Computed values

* dried a-SiO2 with strained, exposed Si sites and 1.4 free OH/nm², SiH3Cl adsorbed, slab cell with a surface area of 1.45 nm²: transition-state theory on HSE06-D3(BJ)//r2SCAN+rVV10 (remark: not checked against measurements; one patch of a glass that a learned potential made; the slab has a lower form) Arrhenius activation energy Ea,des for desorption of the intact molecule, T = 250 °C 0.43 eV, log10 k_des (k_des in s⁻¹) for desorption of the intact molecule at 150 °C 10.6, log10 k_des (k_des in s⁻¹) for desorption of the intact molecule at 250 °C 11.6, log10 k_des (k_des in s⁻¹) for desorption of the intact molecule at 350 °C 12.2, log10 k_des (k_des in s⁻¹) for desorption of the intact molecule at 450 °C 12.7